Computed values

HgCuAgGeTe4(112) slab in I-4, No. 82
functional: r2SCAN
γ_surf: 0.3 J/m2

Ti6BaO13(111) slab in P-1, No. 2
functional: r2SCAN
γ_surf: 0.9 J/m2

SrLi2SiTe4 in P3121, No. 152
functional: HSE06
calculated smallest direct gap: 2.54 eV

CoFe3U2 in R-3m, No. 166
functional: r2SCAN
mean atomic volume: 15 Å3/atom

Ga6Zn8Cu3Y2(11-20) slab in R-3m, No. 166
functional: PBEsol
γ_surf: 1.1 J/m2

NOF3 in P63mc, No. 186
functional: HSE06
calculated E_gap: 7.6 eV

Sc5NbN6 in C2/m
functional: r2SCAN, for the best-conducting or the mean polarisation
energy ħω_pl of the lowest plasma resonance (highest-conductivity or mean polarisation): 1.84 eV

MgZnSiO4 in Imma
functional: r2SCAN
mean atomic volume: 10 Å3/atom

Al6NdLa5O18 in P321, No. 150
functional: r2SCAN
compression modulus: 202 GPa

Sn3CrGaZn7ON11 in Pmn21, No. 31
functional: MS2
mean atomic volume: 12 Å3/atom

Zn4SbPI2 in I-42m, (103) surface
functional: r2SCAN+rVV10
γ_surf: 0.4 J/m2

CaSn2O6H6 in R-3, No. 148
functional: TASK
excess of the minimum direct energy gap over E_g (DFT, TASK functional): 0.01 eV

TiLiO2 in I41/amd, No. 141
functional: r2SCAN
intermediate principal plasma energy normalized to the largest: 0.90
solar absorption efficiency of a flat surface: 44 %
luminous transmittance in daylight (10 nm film): 77 %
plasmonic quality factor −ε_1/ε_2 at 633 nm: 0.78
R at 633 nm: 69 %
CIELAB a* − b*: -60

BaPb3Fe2Nb2O12 in P42nm
functional: r2SCAN
formation energy: -2.2 eV per atom

Cr3Y2O12 in C222, No. 21
functional: r2SCAN
magnetic moment per atom: 0.0 μB per atom

Ti3Ru2O11 in C2/c
functional: r2SCAN
mass density: 5.16 g/cm3
formation energy ΔE_cp relative to the most competing phases: 17 meV atom⁻¹
cohesive energy of the solid: 5.92 eV per atom